First-principles data

Crystal  Symmetry  System  Method  Remark  ω_max(Γ) [cm^-1]
monoclinic AlCdLiTe3  Cm  -  PBEsol  without LO-TO splitting  358
tetragonal YMg4Sr3  P4/mmm  -  HSE06  without LO-TO splitting  196
MnCu14Ge  P4/mmm  -  SevenNet-l3i5 (machine-learned potential)  without LO-TO splitting  259
tetragonal Lu2Pb2O5  P4/mmm  -  PBEsol  without LO-TO splitting  732
rhombohedral AlInSb2  R3m  -  PBEsol  without LO-TO splitting  307
cubic IrV4Nb  F-43m  -  PBEsol  without LO-TO splitting  420
tetragonal CuIr3Ti2Si4  P-4m2  -  HSE06  without LO-TO splitting  452
CoRhAs2  P-3m1  -  PBEsol  without LO-TO splitting  277
monoclinic In2Rh4CaBa  P2/m  -  PET-OMat-S (machine-learned potential)  without LO-TO splitting  228
Ti7W5  Cmmm  -  EAM (force field)  without LO-TO splitting  310
tetragonal IrTa2  I4/mmm  -  PET-OMat-S (machine-learned potential)  without LO-TO splitting  148
rhombohedral NiB4  R-3m  -  LDA  without LO-TO splitting  972
Sc2SbSe  R-3m  -  MACE-MPA-0 (machine-learned potential)  without LO-TO splitting  182
orthorhombic Co3Ag3Mo2  Amm2  -  PET-OMat-S (machine-learned potential)  without LO-TO splitting  251
nickeline (NiAs)  -  (10-10) plane strained biaxially by -1.5%  LDA  without LO-TO splitting  339
rhombohedral COTe  R3m  at 0.5 GPa  r2SCAN+D3(BJ)  without LO-TO splitting  1971
AgBSe2  I-42d  -  r2SCAN  without LO-TO splitting  580
hexagonal ReCoAs2  P63/mmc  -  MACE-MPA-0 (machine-learned potential)  without LO-TO splitting  220
monoclinic Mn4SrBaO6  C2/m  -  PET-OMat-S (machine-learned potential)  doubtful: it relaxed to a cell whose proportions differ from the given one's by over 8%; without LO-TO splitting  478
trigonal Hf2RbCl6  P-31m  -  LDA  without LO-TO splitting  305
monoclinic Cu5Co  P2/m  -  EAM (force field)  without LO-TO splitting  286
MoFeGaC  P-3m1  -  PET-OMat-S (machine-learned potential)  without LO-TO splitting  646
rhombohedral YSc2S  R-3m  -  HSE06  without LO-TO splitting  324
Lu2S2Te  Immm  -  PET-OMat-S (machine-learned potential)  without LO-TO splitting  308